DFT results

SiH3SiH2SiH2 adsorbed on Ni-terminated δ-Ni2Si(100) (axes b < a < c) precovered with 22.9 Ni per nm², 1.05 nm² cell by rev-vdW-DF2 -> nearest-neighbour Si_ads–Ni_surf distance 2.22 Å, nearest-neighbour H_ads–Ni_surf distance 1.58 Å, maximum Si-H bond length within the adsorbate 1.71 Å, longest Si-Si bond length in the adsorbate 2.35 Å